DFT results

DD-RSH-CAM predicts that CdSiGeO₅ [C2/c, No. 15] has a computed band gap of 5.61 eV.
hybrid DFT (HSE06) gives CGe₂Si₂ [Imm2, No. 44] a computed band gap of 0.00 eV.
HSE06+D3(BJ) gives MgY2Se4 [R-3m] a computed band gap of 2.34 eV.
B1WC predicts that GaAlBP3 [P3m1] (at 8 GPa) has a computed band gap of 1.50 eV.